DFT results

the PtPdSi$_{2}$(100) surface (Pmn2$_{1}$) (3.5 Å thick film) was studied in AM05, where its DOS within ~0.2 eV of E$_{F}$ equals 0.634 states/eV per atom. Within DFT (PBE), In2GaAlN4 (Pm) is found to have a computed max. energy gap near E$_{F}$ of 0.810 eV and a computed occupied-unoccupied gap of 0.810 eV. Within DFT (r2SCAN), CrAlB$_{3}$ (Cm) (remark: doubtful: it includes the strain energy of another functional's geometry) is found to have a formation energy per atom of -0.04 eV per atom. Within DFT (r2SCAN), the (010) surface of Ti2SiGe (P-6m2) (5.2 Å film) is found to have a DOS within ~0.2 eV of E$_{F}$ of 0.728 states/eV per atom.